## OH-terminated α-cristobalite SiO2(101) with 4.9 single Si-OH groups per nm², band of the rock of CH3 bonded to Si (the 3rd highest in wavenumber of 3 such; one mode per cell) at the reacting site after the step Hf-O-H* + SiMe3(NMe2) → Hf-O-SiMe3* + HNMe2 (earlier: HfCl4 binds at O-H and loses Cl as HCl, then H2O replaces the grafted group's Cl with OH, releasing HCl (three times)), cell covering 1.6 square nanometres
PBEsol results
remark: not checked against measurements; another conformer than in r2SCAN+rVV10; a dipole slope is far from the other methods'; the product may have lower forms; rough, from few k-points
infrared intensity (per cell, summed over both in-plane directions): 0.8 km/mol